Compound; Space group; Case; Method; Density of states within about 0.4 eV of the Fermi level [states/eV per atom]; Spin polarisation near the Fermi level [%]; Largest spin moment on one atom [μB]
tetragonal CoCuO4; I41md; at 12 GPa; DFT-PBEsol; 0.667; -14.91; 0.847